| Compound | Case | Functional | Remark | Result |
|---|---|---|---|---|
| amorphous In-Ga-Zn oxide (In:Ga:Zn = 1:3:6) | Zn atom (bonded to 5 O; to 4 O without the defect; 3.00 Å from the defect) at an O vacancy (charge 0; the missing O was bonded to 2 Ga and 1 Zn; nearest metals Ga at 1.3 Å, Ga at 1.3 Å, Zn at 3.0 Å, Zn at 3.0 Å and Zn at 3.5 Å) | LAK on r2SCAN geometries | such values missed their lab check; a learned potential made the glass; includes a lasting rearrangement of the glass | ⁶⁷Zn quadrupolar coupling constant C_Q 18.4 MHz |
| amorphous indium gallium zinc oxide with an atomic ratio of In:Ga:Zn = 1:1:2 | Zn atom (bonded to 5 O at 1.98 to 2.31 Å), defect-free, quenched sample 3 | DFT (r2SCAN) | such values missed their lab check; a learned potential made the glass | ⁶⁷Zn quadrupolar coupling constant C_Q -13.2 MHz; asymmetry parameter of the nuclear quadrupole interaction 0.61 |